DFT results

Task: estimate the optB88-vdW//rev-vdW-DF2 result for the HCOOH* → HCO* + OH* step on p-cymene-precovered Ru(0001) (0.6 cymene nm⁻²) (1.59 nm² cell, cymene: p-cymene) (remark: the same calculation in rev-vdW-DF2 missed its lab check on clean surfaces' barriers; the clean surface's cell may differ in width).
Answer: transition-state destabilization relative to the clean surface, both energies referenced to the gas (positive = less stable) 0.03 eV